Relaxed structures from a DFT study of the Al vacancy at the perfect basal screw dislocation in AlN (P63mc)

They can include metastable forms and reference structures, such as a clean host or a free molecule. Learned potentials proposed many of the starting structures, and made any amorphous part.

The defect in the dipole's cell (Al287N288, net moment 1 μB), relaxed in r2SCAN:
575
Lattice="16.2484 -14.9327 1.5532 16.1962 14.9327 -1.5536 0 0 12.4276" pbc="T T T"
N 22.726 7.182 -0.67
Al 10.138 7.745 -0.586
Al 20.933 7.776 -0.497
N 20.937 9.674 -0.462
N 20.928 4.715 -0.409
Al 11.944 5.269 -0.388
N 11.934 7.162 -0.431
N 17.329 7.182 -0.378
Al 15.535 7.765 -0.361
Al 11.949 10.223 -0.429
Al 17.329 10.259 -0.352
N 15.54 4.686 -0.294
Al 17.33 5.287 -0.317
N 15.538 9.66 -0.349
N 17.326 12.155 -0.274
N 11.927 2.184 -0.176
N 17.328 2.201 -0.167
Al 15.535 2.79 -0.158
Al 15.535 12.741 -0.235
N 15.571 -0.296 0.094
N 20.994 -0.291 0.09
Al 11.961 0.284 0.145
Al 17.355 0.305 0.052
Al 22.745 0.359 0.062
Al 15.572 -2.195 0.246
N 3.768 2.207 0.192
Al 29.058 2.8 0.227
N 11.967 -2.8 0.348
Al 20.992 -2.194 0.348
N 10.202 -0.309 0.342
N 25.426 2.163 0.444
Al 10.179 -2.194 0.496
Al 7.436 2.789 0.521
N 10.163 -5.27 0.621
Al 22.775 -4.669 0.624
N 22.775 -2.767 0.592
N 7.434 4.684 0.585
Al 25.443 5.287 0.623
Al 6.535 -4.667 0.923
N 23.656 4.695 0.935
N 9.213 7.159 0.947
Al 23.642 7.778 0.857
N 26.401 -5.295 0.959
N 6.52 -2.767 0.959
Al 23.669 2.799 0.974
Al 9.222 5.262 0.954
Al 26.439 -2.229 1.117
Al 20.019 5.304 1.142
N 20.021 7.196 1.073
Al 12.84 7.753 1.13
N 12.847 9.643 1.133
Al 20.025 10.262 1.11
N 28.216 -2.821 1.239
Al 4.729 -2.193 1.176
N 9.174 2.183 1.23
N 12.848 4.679 1.19
N 18.23 4.701 1.242
Al 14.638 5.276 1.244
N 14.635 7.171 1.191
Al 18.227 7.778 1.166
N 18.23 9.672 1.191
Al 14.635 10.247 1.206
Al 6.476 0.328 1.312
N 20.004 2.208 1.298
N 14.637 12.142 1.301
Al 18.223 12.746 1.289
N 26.505 -0.354 1.39
N 4.713 -0.296 1.384
N 14.628 2.191 1.411
Al 12.839 2.785 1.362
Al 18.219 2.803 1.363
N 31.783 -0.292 1.483
Al 1.119 0.308 1.486
Al 28.23 0.293 1.489
N 18.271 -0.289 1.626
Al 14.656 0.292 1.628
Al 20.054 0.32 1.599
N 14.652 -12.73 1.702
Al 18.234 -12.129 1.712
N 12.879 -0.305 1.713
N 14.669 -2.788 1.818
Al 18.271 -2.189 1.806
N 28.16 2.196 1.776
Al 4.675 2.811 1.788
N 12.866 -10.238 1.941
N 18.251 -10.23 1.85
Al 14.659 -9.649 1.868
Al 20.044 -9.636 1.934
N 14.658 -7.752 1.921
Al 18.256 -7.157 1.931
N 18.267 -5.261 1.911
Al 14.665 -4.684 1.909
N 20.065 -2.772 1.905
Al 12.874 -2.201 1.871
N 23.793 -0.299 1.924
Al 9.22 0.27 1.888
N 6.431 2.18 1.944
N 20.051 -7.741 2.017
Al 12.861 -7.168 1.993
N 12.87 -5.274 1.996
Al 20.063 -4.672 1.983
Al 26.378 2.803 1.962
N 9.239 -2.774 2.095
N 26.372 4.694 2.134
Al 6.501 5.272 2.128
N 9.239 -7.748 2.178
Al 23.671 -7.174 2.239
N 23.682 -5.271 2.208
Al 9.25 -4.674 2.189
Al 23.705 -2.187 2.165
N 22.725 7.193 2.431
N 7.455 -5.253 2.452
Al 25.478 -4.699 2.489
Al 7.455 -2.185 2.5
Al 22.725 5.297 2.491
Al 10.134 7.744 2.515
N 25.469 -2.805 2.602
N 22.663 2.202 2.628
N 10.153 4.676 2.554
Al 20.931 7.784 2.608
N 20.937 9.68 2.644
N 3.818 -2.775 2.731
N 7.502 -0.291 2.713
N 20.927 4.723 2.695
Al 11.942 5.27 2.717
N 11.93 7.164 2.674
N 17.325 7.186 2.726
Al 15.531 7.769 2.744
Al 11.934 10.228 2.675
Al 29.095 -2.204 2.826
Al 10.149 2.79 2.772
Al 20.903 2.829 2.809
N 15.535 4.687 2.811
Al 17.323 5.292 2.786
N 15.535 9.663 2.757
Al 17.325 10.262 2.753
N 17.318 12.158 2.833
Al 25.457 0.271 2.873
N 11.926 2.186 2.93
N 17.314 2.201 2.938
Al 15.524 2.791 2.947
Al 15.524 12.743 2.872
N 2.016 -0.288 3.017
N 29.107 -0.308 3.03
Al 3.799 0.316 2.99
Al 17.343 0.305 3.149
Al 30.876 0.301 3.06
N 17.34 -12.727 3.246
N 15.563 -0.297 3.198
N 20.949 -0.284 3.215
Al 22.699 0.358 3.218
Al 15.551 -12.135 3.271
Al 11.96 0.285 3.251
N 3.767 2.206 3.302
Al 29.06 2.794 3.339
N 15.56 -10.238 3.409
Al 17.352 -9.642 3.413
N 17.365 -2.779 3.372
Al 15.568 -2.195 3.354
N 10.201 -0.308 3.449
N 20.951 -10.223 3.489
Al 11.965 -9.646 3.521
N 17.356 -7.746 3.479
Al 15.559 -7.164 3.474
N 15.568 -5.268 3.466
Al 17.362 -4.676 3.456
N 11.968 -2.797 3.455
Al 20.968 -2.189 3.463
N 25.398 2.187 3.486
N 11.954 -7.75 3.557
Al 20.959 -7.159 3.589
N 20.967 -5.259 3.56
Al 11.964 -4.689 3.557
Al 10.18 -2.193 3.603
Al 7.436 2.789 3.629
Al 10.159 -7.158 3.712
N 10.166 -5.262 3.728
Al 22.762 -4.67 3.733
N 22.751 -2.768 3.705
N 7.434 4.684 3.692
Al 25.448 5.293 3.721
N 22.751 -7.76 3.768
Al 6.535 -4.662 4.031
Al 23.66 2.838 4.044
N 23.656 4.72 4.025
Al 23.643 7.783 3.962
N 26.39 -5.297 4.053
N 6.521 -2.764 4.066
Al 9.221 5.265 4.061
N 9.21 7.165 4.053
Al 26.394 -2.205 4.203
Al 20.009 5.319 4.243
N 20.017 7.206 4.175
Al 12.839 7.753 4.233
N 12.844 9.644 4.23
Al 20.024 10.263 4.216
N 28.179 -2.811 4.341
Al 4.729 -2.192 4.283
N 9.175 2.184 4.337
N 12.846 4.68 4.296
N 18.222 4.709 4.345
N 14.633 7.172 4.297
Al 18.223 7.783 4.271
N 18.228 9.676 4.296
Al 14.63 10.251 4.31
N 26.394 -0.321 4.412
Al 6.477 0.327 4.419
N 19.981 2.223 4.4
Al 14.636 5.278 4.35
N 14.619 12.15 4.404
Al 18.222 12.746 4.393
N 4.715 -0.295 4.492
N 14.624 2.193 4.519
Al 12.836 2.787 4.469
Al 18.198 2.814 4.467
N 31.754 -0.292 4.604
Al 1.102 0.306 4.6
Al 28.144 0.287 4.579
N 18.239 -0.289 4.732
Al 14.652 0.293 4.734
Al 19.996 0.337 4.692
N 14.652 -12.732 4.811
Al 18.233 -12.13 4.826
N 12.876 -0.304 4.82
N 14.667 -2.789 4.927
Al 18.262 -2.19 4.92
N 28.131 2.189 4.869
Al 4.676 2.811 4.896
N 18.251 -10.231 4.962
Al 14.66 -9.652 4.979
Al 20.044 -9.634 5.044
N 14.659 -7.755 5.029
Al 18.255 -7.156 5.041
N 18.266 -5.259 5.022
Al 14.664 -4.685 5.018
N 20.062 -2.765 5.028
Al 12.872 -2.2 4.979
N 23.694 -0.28 5.005
Al 9.221 0.27 4.996
Al 26.352 2.793 5.049
N 12.869 -10.243 5.05
N 20.051 -7.738 5.129
Al 12.862 -7.169 5.104
N 12.87 -5.275 5.106
Al 20.062 -4.667 5.096
N 6.432 2.18 5.052
N 9.24 -2.772 5.202
N 26.364 4.687 5.232
Al 6.501 5.27 5.236
N 9.242 -7.743 5.281
Al 23.663 -7.17 5.349
N 23.666 -5.265 5.321
Al 9.251 -4.672 5.297
Al 23.674 -2.18 5.274
N 22.722 7.202 5.533
N 7.456 -5.25 5.558
Al 25.465 -4.716 5.582
Al 7.455 -2.185 5.609
Al 22.723 5.308 5.591
Al 10.137 7.743 5.62
N 25.438 -2.829 5.682
N 22.635 2.287 5.662
N 10.154 4.678 5.66
Al 20.928 7.784 5.716
N 3.817 -2.774 5.836
N 7.503 -0.291 5.821
N 20.914 4.753 5.796
Al 11.943 5.271 5.825
N 11.934 7.165 5.781
N 17.324 7.191 5.833
Al 15.53 7.77 5.85
N 20.935 9.68 5.751
Al 11.947 10.212 5.783
Al 29.07 -2.204 5.926
Al 25.336 0.273 5.943
Al 10.149 2.791 5.879
Al 20.866 2.879 5.903
N 15.533 4.69 5.917
Al 17.32 5.298 5.894
N 15.533 9.665 5.86
Al 17.325 10.261 5.86
N 17.318 12.157 5.937
N 11.927 2.186 6.039
N 17.307 2.206 6.046
Al 15.525 12.74 5.973
N 2.016 -0.289 6.119
Al 3.799 0.314 6.095
Al 15.52 2.794 6.055
N 28.995 -0.308 6.155
Al 30.813 0.291 6.176
Al 22.559 0.508 6.156
N 15.556 -0.297 6.307
N 20.919 -0.268 6.3
Al 17.331 0.31 6.26
N 17.33 -12.729 6.357
Al 15.538 -12.144 6.387
Al 11.96 0.285 6.359
N 3.766 2.205 6.408
N 15.554 -10.245 6.522
Al 17.347 -9.645 6.523
N 17.36 -2.779 6.483
Al 15.564 -2.195 6.464
Al 29.013 2.764 6.454
N 20.951 -10.224 6.597
Al 11.958 -9.659 6.629
N 17.353 -7.748 6.587
Al 15.556 -7.167 6.585
N 15.565 -5.271 6.575
Al 17.36 -4.676 6.565
N 11.968 -2.798 6.563
Al 20.977 -2.173 6.585
N 10.202 -0.309 6.558
N 25.375 2.173 6.567
N 11.953 -7.76 6.665
Al 20.965 -7.152 6.697
N 20.982 -5.247 6.669
Al 11.963 -4.69 6.666
Al 10.18 -2.194 6.711
Al 7.438 2.788 6.736
Al 10.158 -7.164 6.821
N 10.165 -5.265 6.836
N 7.437 4.684 6.799
Al 25.444 5.276 6.829
N 22.752 -7.763 6.877
Al 22.775 -4.642 6.859
N 22.781 -2.706 6.86
Al 6.535 -4.667 7.139
Al 23.635 2.842 7.142
N 23.655 4.734 7.111
Al 23.641 7.765 7.074
N 26.396 -5.294 7.154
N 6.521 -2.767 7.173
Al 9.223 5.265 7.169
N 9.217 7.165 7.162
Al 26.387 -2.346 7.285
N 20.016 7.207 7.285
Al 12.842 7.749 7.344
N 12.849 9.64 7.343
Al 20.024 10.26 7.325
N 28.193 -2.828 7.445
Al 4.729 -2.194 7.39
N 26.194 -0.485 7.442
N 9.175 2.184 7.444
N 12.849 4.678 7.403
Al 20.007 5.319 7.361
N 14.637 7.171 7.405
Al 18.223 7.782 7.38
N 18.227 9.676 7.402
Al 14.636 10.246 7.42
Al 6.477 0.326 7.525
N 19.974 2.234 7.486
N 18.217 4.713 7.451
Al 14.639 5.277 7.46
N 14.635 12.141 7.509
Al 18.223 12.745 7.498
N 4.715 -0.297 7.597
N 14.628 2.193 7.63
Al 12.838 2.785 7.578
Al 18.198 2.819 7.575
N 31.756 -0.296 7.686
Al 1.101 0.304 7.695
Al 28.036 0.257 7.747
N 18.242 -0.287 7.832
Al 14.655 0.293 7.847
Al 20.006 0.367 7.787
N 14.616 -12.743 7.921
Al 18.232 -12.13 7.931
N 12.878 -0.304 7.929
N 14.666 -2.789 8.036
Al 18.268 -2.186 8.025
N 28.07 2.151 7.997
Al 4.676 2.811 8.002
N 18.252 -10.231 8.068
Al 14.644 -9.662 8.088
Al 20.045 -9.632 8.15
N 14.65 -7.762 8.137
Al 18.255 -7.159 8.148
N 18.266 -5.263 8.128
Al 14.661 -4.685 8.126
N 20.061 -2.779 8.125
Al 12.872 -2.2 8.088
N 24.662 -0.372 8.067
Al 9.221 0.27 8.104
N 12.848 -10.267 8.165
N 20.053 -7.734 8.234
Al 12.855 -7.175 8.213
N 12.868 -5.28 8.214
Al 20.062 -4.674 8.201
N 6.432 2.179 8.158
Al 26.277 2.718 8.192
N 9.238 -2.776 8.31
Al 6.503 5.271 8.343
N 9.244 -7.754 8.388
N 23.691 -5.271 8.423
Al 9.248 -4.677 8.405
Al 23.851 -2.166 8.404
N 26.335 4.638 8.351
Al 23.67 -7.173 8.453
N 22.722 7.174 8.645
N 7.454 -5.26 8.667
Al 25.503 -4.75 8.725
Al 7.455 -2.187 8.715
N 22.681 2.312 8.675
Al 22.716 5.258 8.7
Al 10.145 7.729 8.741
N 25.545 -2.892 8.849
N 10.155 4.677 8.768
Al 20.933 7.774 8.825
N 3.817 -2.776 8.943
N 7.502 -0.292 8.928
N 20.906 4.724 8.902
Al 11.947 5.265 8.934
N 11.941 7.155 8.891
N 17.328 7.186 8.943
N 20.936 9.674 8.859
Al 11.95 10.22 8.896
Al 29.091 -2.215 9.032
Al 10.15 2.79 8.986
Al 20.934 2.811 8.982
N 15.538 4.687 9.026
Al 17.326 5.293 9.006
Al 15.534 7.766 8.96
N 15.537 9.66 8.97
Al 17.328 10.259 8.968
N 17.324 12.155 9.045
N 11.927 2.186 9.146
Al 15.532 12.741 9.08
N 2.016 -0.289 9.218
N 29.064 -0.318 9.212
Al 3.8 0.314 9.199
N 17.323 2.203 9.159
Al 15.531 2.79 9.166
Al 30.847 0.293 9.255
N 20.766 -0.356 9.363
N 15.568 -0.296 9.416
Al 17.353 0.306 9.374
N 17.325 -12.73 9.459
Al 15.531 -12.144 9.484
Al 11.961 0.285 9.467
N 3.766 2.205 9.512
Al 29.019 2.786 9.546
N 15.552 -10.246 9.624
Al 17.345 -9.646 9.627
N 17.366 -2.777 9.588
Al 15.569 -2.194 9.57
N 20.953 -10.223 9.701
Al 11.929 -9.673 9.736
N 17.351 -7.749 9.693
Al 15.555 -7.168 9.688
N 15.567 -5.271 9.68
Al 17.362 -4.675 9.67
N 11.966 -2.799 9.67
Al 21.022 -2.21 9.668
N 10.202 -0.309 9.664
N 11.941 -7.77 9.772
Al 20.97 -7.152 9.803
N 20.993 -5.245 9.772
Al 11.96 -4.692 9.772
Al 10.179 -2.195 9.818
Al 25.021 0.329 9.792
N 25.338 2.202 9.816
Al 7.437 2.787 9.842
Al 10.15 -7.17 9.93
N 10.163 -5.27 9.945
Al 22.794 -4.645 9.946
N 22.824 -2.714 9.912
N 7.436 4.682 9.906
Al 25.418 5.253 9.942
N 22.757 -7.762 9.982
Al 6.535 -4.67 10.245
Al 23.558 2.759 10.235
Al 23.637 7.762 10.176
N 26.414 -5.323 10.289
N 6.52 -2.769 10.28
N 23.625 4.684 10.252
Al 9.223 5.26 10.278
N 9.216 7.156 10.274
Al 26.453 -2.202 10.437
N 20.022 7.194 10.396
Al 20.026 10.259 10.431
Al 4.729 -2.195 10.496
N 12.85 4.677 10.513
Al 20.021 5.299 10.462
N 14.638 7.169 10.513
Al 12.844 7.749 10.452
Al 18.229 7.776 10.489
N 12.854 9.638 10.453
N 18.23 9.671 10.511
Al 14.64 10.246 10.528
N 28.222 -2.824 10.564
Al 6.476 0.326 10.631
N 9.175 2.183 10.551
N 20.026 2.215 10.609
N 18.23 4.701 10.563
Al 14.64 5.275 10.568
N 14.648 12.141 10.62
Al 18.224 12.745 10.607
N 4.714 -0.297 10.703
N 26.503 -0.324 10.731
N 14.63 2.191 10.736
Al 12.841 2.784 10.686
Al 18.232 2.804 10.681
N 31.771 -0.292 10.786
Al 1.112 0.306 10.798
Al 28.209 0.304 10.812
Al 20.054 0.34 10.938
N 14.619 -12.738 11.019
Al 18.232 -12.13 11.033
N 12.88 -0.305 11.035
N 18.27 -0.286 10.953
Al 14.659 0.292 10.952
N 14.668 -2.789 11.141
Al 18.284 -2.188 11.125
N 28.132 2.205 11.103
Al 4.676 2.811 11.107
N 18.252 -10.231 11.171
Al 14.646 -9.655 11.188
N 14.652 -7.758 11.241
N 18.271 -5.261 11.231
Al 14.662 -4.685 11.231
N 20.081 -2.778 11.224
Al 12.873 -2.201 11.193
Al 9.22 0.27 11.21
N 12.851 -10.251 11.258
Al 20.045 -9.634 11.253
N 20.053 -7.737 11.336
Al 12.855 -7.175 11.313
Al 18.257 -7.158 11.251
N 12.868 -5.28 11.317
Al 20.07 -4.674 11.306
N 6.431 2.179 11.264
Al 26.336 2.799 11.312
N 9.237 -2.776 11.417
N 23.993 -0.313 11.354
Al 6.503 5.272 11.448
N 9.234 -7.769 11.496
N 23.695 -5.264 11.524
Al 9.247 -4.677 11.511
Al 23.766 -2.183 11.513
N 26.355 4.689 11.464
Al 23.675 -7.17 11.559
N 7.453 -5.263 11.773
Al 25.5 -4.706 11.814
Al 7.454 -2.186 11.822
Al 22.728 5.279 11.817
N 25.516 -2.823 11.936
N 10.155 4.674 11.876
N 7.501 -0.292 12.034
N 22.678 2.196 11.955
N 3.819 -2.777 12.051
Al 29.108 -2.202 12.144
Al 10.15 2.789 12.093
Al 20.918 2.822 12.132
N 2.019 -0.288 12.327
N 29.125 -0.303 12.336
Al 3.801 0.315 12.306
Al 25.539 0.245 12.368
Al 30.889 0.302 12.373
N 17.331 -12.728 12.562
Al 15.54 -12.138 12.583
N 15.554 -10.24 12.725
Al 17.348 -9.644 12.731
N 17.37 -2.778 12.689
N 20.952 -10.223 12.807
Al 11.95 -9.655 12.841
N 17.354 -7.747 12.797
Al 15.557 -7.165 12.792
N 15.569 -5.268 12.784
Al 17.364 -4.675 12.774
N 11.949 -7.757 12.878
Al 20.964 -7.16 12.909
N 20.978 -5.26 12.879
Al 11.961 -4.693 12.877
Al 10.151 -7.17 13.03
N 22.755 -7.76 13.086
